formula  space group  system  functional  remark  result
TiC  Fm-3m  B trapped at a vacancy of Ti, B next to 4 C, host C displaced off the lattice sites  r2SCAN+rVV10 on rescaled r2SCAN geometries  not checked against measurements; the lone vacancy reconstructs, with host C displaced off the lattice sites  vacancy trapping energy of interstitial boron neglecting zero-point energy (positive when trapping is favorable) 3.18 eV; vacancy trap binding energy for the boron interstitial (attraction positive, r2SCAN ZPVE included) 3.19 eV
TaN  P-6m2  B bound to the Ta vacancy, B next to 2 N  r²SCAN  not checked against measurements  vacancy trapping energy of interstitial boron neglecting zero-point energy (positive when trapping is favorable) 4.09 eV; binding energy Eb between the vacancy and the B interstitial (zero-point vibrations included, positive if binding is favourable) 4.09 eV
W  Im-3m  B at a vacancy trap site, B next to 5 W  r²SCAN  not checked against measurements  vacancy trapping energy of interstitial boron neglecting zero-point energy (positive when trapping is favorable) 2.89 eV; binding energy Eb between the vacancy and the B interstitial (zero-point vibrations included, positive if binding is favourable) 2.97 eV